Simulation summary

| crystal | symmetry | system | functional | remark | result |
|---|---|---|---|---|---|
| Ir4 Ti1 Zn3(1 1 0) slab | Im-3m | - | r2SCAN meta-GGA | on the TiIr2Zn side of (110), next to Ir | energy barrier for dissociating gaseous CH4 on the surface (r²SCAN) 0.56 eV; r2SCAN CH4* dissociation barrier 0.68 eV; r2SCAN saddle-point energy for CH4 dissociation 0.56 eV |
| CrB-type nickel monoboride(1 1 1) slab | - | sites: 2 | RPA, on RPBE's structures | - | hydrogen adsorption energy in the random phase approximation -0.28 eV; E_ads^RPA(CO) -0.71 eV; E_ads(H) − E_ads(CO) (RPA) 0.44 eV |